Computed values

Crystal, Method, Remark, Result
Li diffusion along the Σ5 (310)[001] symmetric tilt grain boundary in fcc Rh, PBEsol, the same calculation in r2SCAN missed its lab check; may depend on the cell's width, "[001] diffusion activation energy, migration plus any defect formation 2.02 eV; [1-30] diffusion activation energy, migration plus any defect formation 1.60 eV; activation energy in the easiest direction minus the bulk value -2.18 eV; minimum Q_gb plus segregation energy, relative to lattice diffusion -2.52 eV"
"Al transport along the Σ7 symmetric tilt grain boundary of fcc Ir (boundary plane (321), tilt axis [-111])", PBEsol, the same calculation in r2SCAN missed its lab check, "[-111] diffusion activation energy, migration plus any defect formation 2.69 eV; [1-45] diffusion activation energy, migration plus any defect formation 2.88 eV; activation energy in the easiest direction minus the bulk value -1.75 eV; minimum Q_gb plus segregation energy, relative to lattice diffusion -1.94 eV"
W diffusion along the (21-31) twin boundary in hcp Ru, PBEsol, the same calculation in r2SCAN missed its lab check, "[-12-1-3] diffusion activation energy, migration plus any defect formation 3.32 eV; activation energy including any defect formation (in the plane, perpendicular to [-12-1-3]) 3.55 eV; activation energy in the easiest direction minus the bulk value -2.23 eV; minimum Q_gb plus segregation energy, relative to lattice diffusion -2.50 eV"
lattice diffusion of Ta in Cu, RPBE, the same calculation in r2SCAN missed its lab check, Q = E_f + E_m (E_f = 0 if no defect must form) 1.76 eV